MVS predicts that Ca2Zn3Ga4Sn (P-4m2) has an average DOS within approximately ±0.4 eV of the Fermi level of 0.199 states/eV per atom.

r2SCAN+rVV10 gives Ta2NbWCo8 (P3m1, trigonal) an average DOS within approximately ±0.4 eV of the Fermi level of 1.137 states/eV per atom, a spin polarization P close to the Fermi level of -22.47 % and a maximum local spin moment of 1.803 μ_B.